[DD-PBE0] oxygen vacancy in low-density amorphous InGaZnO4 (5.53 g/cm³), E_F at the CBM, referenced to ½O2 (remark: a learned potential made the glass; not checked against measurements): standard deviation across samples of the minimum formation energy plus long-range diffusion barrier, charge +2 = 0.12 eV